Simulation summary

[DFT-r2SCAN] Mn11Sb8 [No. 31] (remark: the magnetic order is undecided): largest atomic moment = 4.23 μB, magnetisation = 0.38 T, size of the spin polarisation at Fermi level = 7 %, lead of parallel spins over the best other order = -18 meV per magnetic atom
[r2SCAN+rVV10] Sn4Ti6Zr [No. 194]: largest atomic moment = 0.68 μB, magnetisation = 0.04 T, size of the spin polarisation at Fermi level = 2 %, lead of parallel spins over the best other order = -9 meV per magnetic atom